Calculated properties

compound & space group & case & functional & remark & result & measured \\
\hline
PtPdTe2S2 & Pm & - & rev-vdW-DF2 & - & near-Fermi-level density of states (DOS, window half-width ≈ 0.2 eV) 0.369 states/eV per atom & - \\
rhombohedral TaSiC$_2$ & R3m & - & MACE-MPA-0 (machine-learned potential) & - & G$_{VRH}$ 54.74 GPa; Young's modulus (Voigt–Reuss–Hill average) 148.0 GPa; C11 265.8 GPa; C12 130.8 GPa; C13 121.1 GPa; C33 226.5 GPa & - \\
cubic ordered InSb$_{0.75}$As$_{0.25}$ & P$\bar{4}$3m & - & DFT-LDA & - & mean atomic volume 32.2 Å³ per atom & - \\
tetragonal KScTi$_2$O$_6$ & P4/mmm & - & PET-OMat-S (machine-learned potential) & - & mean atomic volume 11.6 Å³ per atom & - \\
orthorhombic Zr$_2$W & Cmmm & - & DFT (PBEsol) & - & mean atomic volume 19.3 Å³ per atom & - \\
hexagonal MoRu & P$\bar{6}$m2 & - & DFT (PBEsol) & - & formation energy from the elements 0.07 eV per atom & - \\
trigonal NbSnTe$_4$ & P3m1 & - & LDA+SOC & - & near-Fermi-level density of states (DOS, window half-width ≈ 0.2 eV) 0.922 states/eV per atom & - \\
tetragonal CuSnO$_2$ & P4mm & - & PBE+D3(BJ) & - & near-Fermi-level density of states (DOS, window half-width ≈ 0.2 eV) 0.440 states/eV per atom; average electron speed at the Fermi level 3.327 10⁵ m/s & - \\
rutile HfO$_2$ & - & - & MS2 & doubtful: it includes the strain energy of another functional's geometry & formation energy from the elements -3.48 eV per atom & HfO2 (phase not stated): formation enthalpy = -271.1 kcal/mol (298 K) \\
hexagonal CuAl & P$\bar{6}$m2 & -0.75% strain applied along the [0001] axis & EAM (force field) & - & ΔE vs. the undeformed cell 0.455 meV atom⁻¹; axial stress under uniaxial loading (tensile positive) -1.434 GPa & - \\
tetragonal Cu$_2$GaAlTe$_4$ & I$\bar{4}$ & -1.2% strain applied along the [100] axis & DFT (PBE) & - & unit-cell parameter c 12.20 Å; density ρ 5.419 g/cm3; average nearest-neighbor distance 2.614 Å; distance from copper to the closest atom in its first coordination shell 2.595 Å; d$_{max}$ from Cu to its first coordination shell 2.596 Å; average strain perpendicular to the loading direction 0.429 % & - \\
Mg2SnGeN4 & Pc & - & DFT (PBEsol) & - & distance from nitrogen to the closest atom in its first coordination shell 1.866 Å; d$_{max}$ from N to its first coordination shell 2.118 Å & - \\